According to hybrid DFT (HSE06), the Zr-Ca pair (Zr_{Al}–Ca_{Al}) in alpha-alumina (R-3c, rhombohedral) (charge +1, spin 1/2, about C1 symmetry, nucleus: O with 4 Al at 1.87 to 2.19 Å and 1 O at 2.12 Å, with the most spin) has a ¹⁷O A-tensor eigenvalue of smallest magnitude of 21.3 MHz, a principal component of A(¹⁷O) with the second-largest magnitude of 21.5 MHz, a largest-magnitude principal value of the ¹⁷O hyperfine tensor of -221 MHz and a core-polarization contribution to the ¹⁷O isotropic hyperfine coupling constant of 68.1 MHz.